First-principles data

orthorhombic Ag3 Li1 Pd2 (space group Cmmm, No. 65); DFT (r2SCAN); magnetization M: 0.0 μ_B/atom
orthorhombic Ge1 Ru2 (space group Pnma, No. 62); DFT (r2SCAN); magnetization M: 0.0 μ_B/atom
orthorhombic Nd1 P1 S1 (space group Pnma, No. 62); r²SCAN+rVV10 (remark: 4f moments left out); magnetization M: 0.0 μ_B/atom
Zn15Ge16BiP32 (space group I-4); DFT (r2SCAN); magnetization M: 0.0 μ_B/atom
TlCuHfSe3 (space group Pnma); r²SCAN+rVV10; magnetization M: 0.0 μ_B/atom
hexagonal Ga2 Ir3 Y1 (space group P6/mmm, No. 191); DFT (r2SCAN); magnetization M: 0.0 μ_B/atom
tetragonal Cd1 Cu1 Zr1 (space group P4/nmm, No. 129); DFT (r2SCAN); magnetization M: 0.0 μ_B/atom
rhombohedral Ho1 O6 Rh1 Sr3 (space group R$\bar{3}$c, No. 167); DFT (r2SCAN) (remark: 4f moments left out); magnetization M: 0.0 μ_B/atom
cubic Al12 Ga1 Mg16 (space group I$\bar{4}$3m, No. 217); DFT (r2SCAN); magnetization M: 0.0 μ_B/atom
monoclinic Cl6 Mg1 (space group C2/m, No. 12); r²SCAN+rVV10; magnetization M: 0.0 μ_B/atom
cubic Ca2 O7 Ru2 (space group Fd$\bar{3}$m, No. 227); DFT (r2SCAN); magnetization M: 0.0 μ_B/atom
orthorhombic Pd2 S3 (space group Pmmn, No. 59); vdW-DF-cx; magnetization M: 0.0 μ_B/atom